| compound | system | functional | result |
|---|---|---|---|
| interfacial As-site Bi in the AlAs/GaAs(001) heterostructure | 1.56×10¹⁴ per cm² | DFT (r2SCAN) | segregation energy (from the interior of GaAs) 0.01 eV; segregation energy (from the interior of AlAs) -0.38 eV; partition energy (inside AlAs less inside GaAs) 0.39 eV; shift of the band offsets (AlAs less GaAs) 0.00 eV |
| ErGa2 on AlGaAs2(001) | - | DFT (r2SCAN) | interface energy 0.19 J/m² |